First-principles data

hydroxylated m-HfO$_{2}$ (($\bar{1}$11)) with surface densities of 2.3 terminal OH, 2.3 bridging OH and 2.3 H$_{2}$O per nm², reaction O-H* + SiH3(NiPr2) → O-SiH3* + HNiPr2 (first ligand exchange), in-plane supercell area 1.31 nm² by r2SCAN+rVV10 (remark: this method missed its lab check on barriers; a higher saddle may lie on the way) → ΔE‡ (from the adsorbed state) 0.24 eV, ΔE$_{TS}$ with reactants at infinite separation as reference -0.53 eV